monoclinic Cu2SiS3 by HSE06 with spin–orbit coupling -> intrinsic charge-carrier density (ni, 900 K) 3.2e+15 cm⁻³
orthorhombic Ba2MgAsP (Cmc2_1) by HSE06 with spin–orbit coupling -> intrinsic charge-carrier density (ni, 900 K) 1.3e+16 cm⁻³
ZrOsSi (Pnma) by r2SCAN with spin–orbit coupling (remark: The undoped crystal's own electrons and holes change the coefficient by 10 μV/K or more up to 10²⁰ per cm³ at 300 K, up to 10²¹ at 600 K and up to 10²¹ at 900 K, and the second set's often at heavier doping and lower temperature too. Those values, of which some even have their sign reversed, hang on the overlap, and on giving electrons and holes the same relaxation time. HSE06 gives these bands a gap of 0.02 eV) -> intrinsic charge-carrier density (ni, 300 K) 1.6e+20 cm⁻³, intrinsic charge-carrier density (ni, 600 K) 3.6e+20 cm⁻³, intrinsic charge-carrier density (ni, 900 K) 7e+20 cm⁻³
ruarsite (RuAsS) by HSE06 with spin–orbit coupling -> intrinsic charge-carrier density (ni, 900 K) 3.3e+16 cm⁻³
tetragonal HfZr2Ni4Sb4 (I-42m) by HSE06 with spin–orbit coupling -> intrinsic charge-carrier density (ni, 600 K) 5.1e+16 cm⁻³, intrinsic charge-carrier density (ni, 900 K) 1.5e+18 cm⁻³
tetragonal Hg4Te3S (P-4m2) by r2SCAN with spin–orbit coupling (remark: The undoped crystal's own electrons and holes change the coefficient by 10 μV/K or more up to 10¹⁹ per cm³ at 300 K, up to 10²⁰ at 600 K and up to 10²⁰ at 900 K, and the second set's often at heavier doping and lower temperature too. Those values, of which some even have their sign reversed, hang on the gap, and on giving electrons and holes the same relaxation time. r2SCAN usually makes a gap too narrow. HSE06 gives these bands a gap of 0.02 eV) -> intrinsic charge-carrier density (ni, 300 K) 2.3e+18 cm⁻³, intrinsic charge-carrier density (ni, 600 K) 8.6e+18 cm⁻³, intrinsic charge-carrier density (ni, 900 K) 1.8e+19 cm⁻³
tetragonal AgZn2GaO4 (I-42m) by r2SCAN with spin–orbit coupling (remark: The undoped crystal's own electrons and holes change the coefficient by 10 μV/K or more up to 10¹⁹ per cm³ at 600 K and up to 10²⁰ at 900 K, and the second set's often at heavier doping and lower temperature too. Those values, of which some even have their sign reversed, hang on the gap, and on giving electrons and holes the same relaxation time. r2SCAN usually makes a gap too narrow. HSE06 gives these bands a gap of 1.60 eV) -> intrinsic charge-carrier density (ni, 300 K) 7e+15 cm⁻³, intrinsic charge-carrier density (ni, 600 K) 1.5e+18 cm⁻³, intrinsic charge-carrier density (ni, 900 K) 1e+19 cm⁻³
rhombohedral Ag3BiS3 (R3c) by r2SCAN with spin–orbit coupling (remark: The undoped crystal's own electrons and holes change the coefficient by 10 μV/K or more up to 10¹⁸ per cm³ at 900 K, and the second set's often at heavier doping and lower temperature too. Those values hang on the gap, and on giving electrons and holes the same relaxation time. r2SCAN usually makes a gap too narrow. HSE06 gives these bands a gap of 1.28 eV) -> intrinsic charge-carrier density (ni, 600 K) 3.2e+16 cm⁻³, intrinsic charge-carrier density (ni, 900 K) 8.1e+17 cm⁻³
Ag2Sc2TiS6 (P-31m) by HSE06 with spin–orbit coupling -> intrinsic charge-carrier density (ni, 600 K) 6.4e+14 cm⁻³, intrinsic charge-carrier density (ni, 900 K) 8.4e+16 cm⁻³
orthorhombic Ca3Al2Ge2 (Immm) by r2SCAN with spin–orbit coupling (remark: The undoped crystal's own electrons and holes change the coefficient by 10 μV/K or more up to 10²¹ per cm³ at 300 K, up to 10²¹ at 600 K and up to 10²¹ at 900 K, and the second set's often at heavier doping and lower temperature too. Those values, of which some even have their sign reversed, hang on the overlap, and on giving electrons and holes the same relaxation time. r2SCAN can close a real gap. HSE06 gives these bands no gap) -> intrinsic charge-carrier density (ni, 300 K) 2.9e+21 cm⁻³, intrinsic charge-carrier density (ni, 600 K) 2.9e+21 cm⁻³, intrinsic charge-carrier density (ni, 900 K) 2.9e+21 cm⁻³
monoclinic BaCuSi2P3 (P2_1/m) by HSE06 with spin–orbit coupling -> intrinsic charge-carrier density (ni, 600 K) 7.3e+14 cm⁻³, intrinsic charge-carrier density (ni, 900 K) 5.4e+16 cm⁻³
Cu3AsSe3S (Cm) by r2SCAN with spin–orbit coupling (remark: The undoped crystal's own electrons and holes change the coefficient by 10 μV/K or more up to 10²¹ per cm³ at 300 K, up to 10²¹ at 600 K and up to 10²¹ at 900 K, and the second set's often at heavier doping and lower temperature too. Those values hang on the overlap, and on giving electrons and holes the same relaxation time. r2SCAN can close a real gap. HSE06 gives these bands no gap) -> intrinsic charge-carrier density (ni, 300 K) 5.1e+20 cm⁻³, intrinsic charge-carrier density (ni, 600 K) 6e+20 cm⁻³, intrinsic charge-carrier density (ni, 900 K) 7.5e+20 cm⁻³
monoclinic LaSc3S6 (P2_1/m) by HSE06 with spin–orbit coupling -> intrinsic charge-carrier density (ni, 900 K) 7.9e+15 cm⁻³
rock-salt ScN (Fm-3m) by r2SCAN with spin–orbit coupling (remark: The undoped crystal's own electrons and holes change the coefficient by 10 μV/K or more up to 10¹⁹ per cm³ at 600 K and up to 10²⁰ at 900 K, and the second set's often at heavier doping and lower temperature too. Those values, of which some even have their sign reversed, hang on the gap, and on giving electrons and holes the same relaxation time. r2SCAN usually makes a gap too narrow. HSE06 gives these bands a gap of 0.91 eV) -> intrinsic charge-carrier density (ni, 300 K) 3.6e+16 cm⁻³, intrinsic charge-carrier density (ni, 600 K) 2.4e+18 cm⁻³, intrinsic charge-carrier density (ni, 900 K) 1.3e+19 cm⁻³
Y2CH2 (P-3m1) by r2SCAN with spin–orbit coupling (remark: The undoped crystal's own electrons and holes change the coefficient by 10 μV/K or more up to 10²⁰ per cm³ at 300 K, up to 10²⁰ at 600 K and up to 10²⁰ at 900 K, and the second set's often at heavier doping and lower temperature too. Those values, of which some even have their sign reversed, hang on the overlap, and on giving electrons and holes the same relaxation time. r2SCAN can close a real gap. HSE06 gives these bands no gap) -> intrinsic charge-carrier density (ni, 300 K) 2.1e+20 cm⁻³, intrinsic charge-carrier density (ni, 600 K) 2.4e+20 cm⁻³, intrinsic charge-carrier density (ni, 900 K) 2.8e+20 cm⁻³
orthorhombic Ag3PTe4 (Pmn2_1) by HSE06 with spin–orbit coupling -> intrinsic charge-carrier density (ni, 300 K) 1.2e+14 cm⁻³, intrinsic charge-carrier density (ni, 600 K) 1.2e+17 cm⁻³, intrinsic charge-carrier density (ni, 900 K) 1.9e+18 cm⁻³
β-HfNI by r2SCAN with spin–orbit coupling (remark: The undoped crystal's own electrons and holes change the coefficient by 10 μV/K or more up to 10¹⁸ per cm³ at 900 K, and the second set's often at heavier doping and lower temperature too. Those values hang on the gap, and on giving electrons and holes the same relaxation time. r2SCAN usually makes a gap too narrow. HSE06 gives these bands a gap of 1.32 eV) -> intrinsic charge-carrier density (ni, 600 K) 3.1e+16 cm⁻³, intrinsic charge-carrier density (ni, 900 K) 8.1e+17 cm⁻³
monoclinic HgZnTe2 (Cm) by r2SCAN with spin–orbit coupling (remark: The undoped crystal's own electrons and holes change the coefficient by 10 μV/K or more up to 10¹⁸ per cm³ at 600 K and up to 10¹⁹ at 900 K, and the second set's often at heavier doping and lower temperature too. Those values, of which some even have their sign reversed, hang on the gap, and on giving electrons and holes the same relaxation time. r2SCAN usually makes a gap too narrow. HSE06 gives these bands a gap of 0.72 eV) -> intrinsic charge-carrier density (ni, 300 K) 2.5e+15 cm⁻³, intrinsic charge-carrier density (ni, 600 K) 2e+17 cm⁻³, intrinsic charge-carrier density (ni, 900 K) 1.2e+18 cm⁻³
orthorhombic Ag2SnGeS4 (Pmn2_1) by r2SCAN with spin–orbit coupling -> intrinsic charge-carrier density (ni, 900 K) 6.5e+15 cm⁻³
hexagonal CrN2 (P-6m2) by HSE06 with spin–orbit coupling -> intrinsic charge-carrier density (ni, 300 K) 1.8e+15 cm⁻³, intrinsic charge-carrier density (ni, 600 K) 5.2e+17 cm⁻³, intrinsic charge-carrier density (ni, 900 K) 5e+18 cm⁻³
BaSr3Si2 (Pmc21) by r2SCAN with spin–orbit coupling (remark: The undoped crystal's own electrons and holes change the coefficient by 10 μV/K or more up to 10¹⁹ per cm³ at 600 K and up to 10²⁰ at 900 K, and the second set's often at heavier doping and lower temperature too. Those values, of which some even have their sign reversed, hang on the gap, and on giving electrons and holes the same relaxation time. r2SCAN usually makes a gap too narrow. HSE06 gives these bands a gap of 0.56 eV) -> intrinsic charge-carrier density (ni, 300 K) 8.4e+15 cm⁻³, intrinsic charge-carrier density (ni, 600 K) 8.5e+17 cm⁻³, intrinsic charge-carrier density (ni, 900 K) 6.8e+18 cm⁻³
triclinic AgBSe2 (P-1) by r2SCAN with spin–orbit coupling (remark: The undoped crystal's own electrons and holes change the coefficient by 10 μV/K or more up to 10¹⁸ per cm³ at 900 K, and the second set's often at heavier doping and lower temperature too. Those values hang on the gap, and on giving electrons and holes the same relaxation time. r2SCAN usually makes a gap too narrow. HSE06 gives these bands a gap of 1.67 eV) -> intrinsic charge-carrier density (ni, 600 K) 1e+15 cm⁻³, intrinsic charge-carrier density (ni, 900 K) 8.6e+16 cm⁻³
trigonal InSiTe3 (P-31m) by HSE06 with spin–orbit coupling -> intrinsic charge-carrier density (ni, 600 K) 1.7e+16 cm⁻³, intrinsic charge-carrier density (ni, 900 K) 5.9e+17 cm⁻³
Sn3As2Te2S4 (R-3m) by r2SCAN with spin–orbit coupling (remark: The undoped crystal's own electrons and holes change the coefficient by 10 μV/K or more up to 10¹⁸ per cm³ at 300 K, up to 10¹⁹ at 600 K and up to 10²⁰ at 900 K, and the second set's often at heavier doping and lower temperature too. Those values hang on the gap, and on giving electrons and holes the same relaxation time. r2SCAN usually makes a gap too narrow. HSE06 gives these bands a gap of 0.18 eV) -> intrinsic charge-carrier density (ni, 300 K) 1.1e+18 cm⁻³, intrinsic charge-carrier density (ni, 600 K) 1.1e+19 cm⁻³, intrinsic charge-carrier density (ni, 900 K) 3.8e+19 cm⁻³